According to r2SCAN+rVV10, the short-circuited Mo(110)/Pca2_1-Hf0.5Zr0.5O2(001)/Mo(110) heterostructure (bcc molybdenum constrained to the film's in-plane cell, ordered alloy 8 cationic layers thick, one domain, sharp interfaces, 1/2 surplus oxygen per outer-layer cation on the top-electrode side, polarization defined against cubic fluorite and pointing to that side) (remark: not checked against measurements) has an out-of-plane electric field in the film (negative when opposite to the polarization) of -0.1 MV/cm.
At the r2SCAN+rVV10 level, a shorted capacitor of polar (Pca21) Hf0.5Zr0.5O2 (001) between W(110) electrodes (8 cation planes thick, ordered alloy, bcc W strained to fit the film, single domain, polarization counted from cubic fluorite, with Sn in place of all the outermost cations at its top interface, polarized away from the top interface) (remark: not checked against measurements; an interface reacted) shows an out-of-plane electric field in the film (negative when opposite to the polarization) of -1.2 MV/cm.